Computed values

- the gas-phase dissociative electron attachment e⁻ + MoO(Me-amd)2 → MoO(Me-amd) + Me-amd⁻, Me-amd: N,N'-dimethylacetamidinato: ωB97M-V//ωB97X-D3(BJ) (remark: not checked against measurements) thermochemical threshold energy at 0 K 3.01 eV
- amorphous In-Ga-Zn oxide (In:Ga:Zn = 1:3:2), O atom (bonded to 2 Ga and 1 Zn; 3.58 Å from the defect) at interstitial H (charge +1; as a hydroxyl; nearest metals Ga at 2.4 Å, Ga at 2.5 Å, Ga at 2.5 Å, Ga at 2.7 Å and In at 3.2 Å): DFT-r2SCAN (remark: such values missed their lab check; a learned potential made the glass) quadrupole coupling C_Q of ¹⁷O 5.38 MHz, field-gradient asymmetry η 0.18
- polar orthorhombic (Pca21) HfO2 with Al on 3.12% of the cation sites, Sc on 3.12% of the cation sites and compensating vacancies on 1.56% of the O sites, stress-free, one quasi-random Hf30AlScO63 cell, uniform polarization reversal through the tetragonal structure: HSE06 on r2SCAN+rVV10 geometries calculated band gap (at the transition state) 5.84 eV
- reaction Mo(CH2CHCH2)Cp(CO)2(g) + 16/3 O3(g) → Mo(s) + 8 CO2(g) + 2 CO(g) + 5 H2(g): ωB97M-V with measured sublimation enthalpies (remark: this method missed its lab check) reaction enthalpy at 298 K -43.09 eV
- beta-silicon nitride, Sb at the N position, charge +1, spin 1/2, on the N site with 3 Si at a mean 1.74 Å, about Cs symmetry, nucleus: Si with 4 N at 1.70 to 1.84 Å, 4.99 Å from the atom with the most spin: DFT-HSE06 (remark: this charge is never the stable one; the isotropic part lacks core polarization) principal ²⁹Si hyperfine value (smallest in size) -11.0 MHz, principal ²⁹Si hyperfine value (middle in size) -11.3 MHz, principal ²⁹Si hyperfine value (largest in size) -14.0 MHz
- reaction Ru(dmbd)(CO)3* → Ru(CH3C(CH)C(CH2)CH3)(CO)3* + H* on Ru(0001) precovered with 7.5 NH per nm², 1.59 nm² cell, dmbd: 2,3-dimethylbutadiene: harmonic transition-state theory on rev-vdW-DF2 (remark: this method missed its lab check on clean surfaces' barriers; may be too fast, as any rise to the separated fragments isn't counted) log10 of the forward rate constant in s⁻¹ (200 °C) 4.3, log10 of the forward rate constant in s⁻¹ (300 °C) 6.0, log10 of the forward rate constant in s⁻¹ (400 °C) 7.2, log10 of the reaction probability per collision from the gas (300 °C, if the layer doesn't block it) 0.0
- Me-amd adsorbed on Ni-terminated δ-Ni2Si(100) (axes b < a < c), Me-amd: N,N'-dimethylacetamidinate: optB88-vdW//rev-vdW-DF2 (remark: the same calculation in rev-vdW-DF2 missed its lab check) formation energy (against CH4(g), NH3(g) and H2(g)) 2.79 eV
- surface reaction Al(C2H5)3Cl_ads → Al(C2H5)2Cl_ads + C2H5_ads on Al3Ta(110), Al termination: RPBE//rev-vdW-DF2 (remark: only an estimate, as no saddle converged) activation barrier from the adsorbed reactant 0.42 eV